Simulation summary

Within RPBE//rev-vdW-DF2, the reaction Co(Cp)* → Co(cyclo[CCHCHCHCH])* + H* on Co/Si-terminated CoSi2(110) is found to have a barrier height from the adsorbed reactant to the transition state of 0.93 eV.